Q: What does HSE06 give for NbVO₅ (space group No. 85)?
A: The computed band-gap energy is 3.31 eV.

Q: What does r²SCAN give for B2 ScRh (space group No. 221)?
A: The crystallographic density Dx is 7.42 g/cm³, the signed distance to the hull of all other phases (positive above) is -132 meV/atom, the E_coh is 5.81 eV/atom and the density of states at the Fermi level is 0.27 per eV per atom.

Q: What does r2SCAN+rVV10 give for GaAlGeO₅ (space group No. 2)?
A: The formation energy is -2.42 eV/atom.

Task: estimate the r²SCAN result for Sc₂Hf₅Nb₃C₁₀ (space group No. 12).
Answer: rigidity modulus 193 GPa and Young's modulus E 460 GPa

Q: What does r²SCAN give for Ba₇LaMnNb₁₅O₄₈ (space group No. 1) (remark: the magnetic order is undecided)?
A: The maximum local magnetic moment is 2.42 Bohr magnetons, the magnetic polarization J is 0.04 T and the magnetic energy difference ΔE = E_other − EFM (lowest-energy other order) is 0.0 meV per magnetic atom.

Q: What does r²SCAN give for LaHfTi2Ta3N10 (space group Amm2)?
A: The crystallographic density Dx is 8.54 g/cm³ and the E_coh is 6.81 eV/atom.

Task: estimate the r2SCAN+rVV10 result for a LiSrSb(210) slab (space group No. 62).
Answer: γ_surf 0.74 J/m²

Q: What does r²SCAN give for Ti₂O (space group No. 227) (remark: the magnetic order is undecided)?
A: The magnetic moment is 0.00 μB/atom.